{"formula": "substitutional Si on the C site near the SiO2/4H-SiC(11-20) interface", "case": "3.8 Å into the 4H-SiC from interface 1, at a site bonded to 4 Si", "xc": "HSE06 hybrid DFT", "remark": "one site in one model", "total spin magnetization in charge state +2 [Bohr magnetons]": 2, "closest-neighbor bond length of the Si atom, to another Si, charge state +2 [Å]": 2.174, "IAO-based partial atomic charge on Si at total charge +2 [e]": 0.01, "largest atomic Hirshfeld spin population, on Si, charge state +2 [Bohr magnetons]": 0.44}
{"formula": "one H2O molecule on free-standing graphene with a trivacancy", "case": "in its physisorption well", "xc": "rev-vdW-DF2 on r2SCAN+rVV10 geometries", "remark": "the molecule can also react with the sheet", "total spin magnetic moment [Bohr magnetons]": 1}
{"formula": "Si3≡Si• center with its central Si replaced by N near the interface between SiO2 and Si(001)", "case": "0.8 Å into the Si from interface 2", "xc": "HSE06 hybrid DFT", "remark": "one site in one model", "total spin magnetization in charge state -1 [Bohr magnetons]": 1, "distance from the N atom to its nearest bonded neighbor, Si, in the -1 charge state [Å]": 1.658, "IAO-based partial atomic charge on N at total charge -1 [e]": -1.09, "largest atomic Hirshfeld spin population, on Si, charge state -1 [Bohr magnetons]": 0.54}
{"formula": "Si-site vacancy in the interface region of Al2O3 on a 4H-SiC(0001) substrate", "case": "5.9 Å into the 4H-SiC from interface 1, the Si face, (0001), of 4H-SiC against Al2O3, at a site bonded to 4 C", "xc": "HSE06 hybrid DFT", "remark": "one site in one model; the defect moves or rebonds away from this site", "total spin magnetization in charge state +2 [Bohr magnetons]": 0.00, "shortest C–C internuclear distance across the vacancy with defect charge q = +2 [Å]": 1.51}
{"formula": "O dangling bond with one Ge backbond close to the interface of GeO2 on Ge(110)", "case": "1.6 Å into the amorphous GeO2 from interface 1", "xc": "HSE06 hybrid DFT", "remark": "one site in one model", "total spin magnetization in charge state -1 [Bohr magnetons]": 0.00, "distance from the O atom to its nearest bonded neighbor, Ge, in the -1 charge state [Å]": 1.726, "IAO-based partial atomic charge on O at total charge -1 [e]": -0.85}
{"formula": "interstitial H near the interface of pseudomorphic Ge on Si(001)", "case": "4.1 Å into the Si from interface 1, bonded to 2 Si at charge +1, bonded to 1 Si at charge -1", "xc": "HSE06 hybrid DFT", "remark": "one site in one model; its depth differs with its charge", "total spin magnetization in charge state +1 [Bohr magnetons]": 0.00, "distance from the H atom to its nearest bonded neighbor, Si, in the +1 charge state [Å]": 1.582, "IAO-based partial atomic charge on H at total charge +1 [e]": -0.14}
{"formula": "an O vacancy with added NH near the interface of amorphous SiO2 on monolayer MoS2", "case": "1.8 Å into the amorphous SiO2 from interface 1", "xc": "HSE06+D3(BJ)", "remark": "one site in one model", "total spin magnetization in charge state 0 [Bohr magnetons]": 0.00}
{"formula": "Zn replacing Si near the interface of an amorphous SiO2 layer on amorphous InGaZnO4", "case": "0.8 Å into the amorphous SiO2 from interface 2, at a site bonded to 4 O", "xc": "HSE06 hybrid DFT", "remark": "one site in one model", "total spin magnetization in charge state -1 [Bohr magnetons]": 1, "distance from the Zn atom to its nearest bonded neighbor, O, in the -1 charge state [Å]": 1.894, "IAO-based partial atomic charge on Zn at total charge -1 [e]": 1.55, "largest atomic Hirshfeld spin population, on O, charge state -1 [Bohr magnetons]": 0.75}
{"formula": "Ga on As's site near the interface of Al2O3 on In0.5Ga0.5As(110)", "case": "5.1 Å into the In0.5Ga0.5As from interface 1, the upper (110) face of In0.5Ga0.5As against Al2O3, at a site bonded to 2 Ga + 2 In", "xc": "HSE06 hybrid DFT", "remark": "one site in one model", "total spin magnetization in charge state +1 [Bohr magnetons]": 1, "closest-neighbor bond length of the Ga atom, to another Ga, charge state +1 [Å]": 2.462, "IAO-based partial atomic charge on Ga at total charge +1 [e]": -0.07, "largest atomic Hirshfeld spin population, on Ga, charge state +1 [Bohr magnetons]": 0.24}
{"formula": "H interstitial defect near the Si3N4–GaN(1-100) interface", "case": "5.8 Å into the GaN from interface 2, bonded to 1 Ga + 1 N at charge +1, bonded to 3 Ga at charge -1", "xc": "HSE06 hybrid DFT", "remark": "one site in one model; the H stays a proton, with its electrons on the stack's own atoms", "total spin magnetization in charge state 0 [Bohr magnetons]": 1, "distance from the H atom to its nearest bonded neighbor, N, in the 0 charge state [Å]": 1.049, "IAO-based partial atomic charge on H at total charge 0 [e]": 0.20, "largest atomic Hirshfeld spin population, on Ga, charge state 0 [Bohr magnetons]": 0.30}
{"formula": "In vacancy near the interface of Al2O3 on an In-terminated InP(001) surface", "case": "3.5 Å into the InP from interface 1, the upper cation-terminated (001) face of InP against Al2O3, at a site bonded to 4 P", "xc": "HSE06 hybrid DFT", "remark": "one site in one model; the defect moves or rebonds away from this site", "total spin magnetization in charge state +1 [Bohr magnetons]": 0.00, "shortest P–P internuclear distance across the vacancy with defect charge q = +1 [Å]": 2.26}
{"formula": "one excess Sr atom in hydrogenated a-Si with 10% H", "case": "charge +2, mean over cells' lowest sites", "xc": "r2SCAN meta-GGA", "remark": "a learned potential made the glass", "total magnetic moment [Bohr magnetons]": 0.0}